First-principles data

r²SCAN+rVV10 gives a free-standing (100) film of 4 cation layers cut from monoclinic (P21/c) ZrO2 (bare) (remark: not checked against measurements) a cation layer 1 effective coordination number (layers numbered from the surface, mean of top and bottom) of 5.2 and a cation layer 2 effective coordination number (layers numbered from the surface, mean of top and bottom) of 6.7.